Calculated properties

[MS2] SnGeTe4, sheet: D(E) averaged from about 0.2 eV below to about 0.2 eV above EF = 0.599 states/eV per atom
[PBE+D3(BJ)] AuCuSn8 (C222, #21), +2% strain applied along the [100] axis (remark: doubtful): D(E) averaged from about 0.2 eV below to about 0.2 eV above EF = 0.468 states/eV per atom
[r2SCAN] Ta3Co3Ge2Si (P-6, #174): D(E) averaged from about 0.2 eV below to about 0.2 eV above EF = 0.640 states/eV per atom
[LDA] Ce2TeI2, nanosheet, same cell size and shape as La2TeI2: D(E) averaged from about 0.2 eV below to about 0.2 eV above EF = 3.233 states/eV per atom, spin polarisation of the electronic states near the Fermi level = 82.05 %, largest atomic spin magnetic moment = 0.936 μB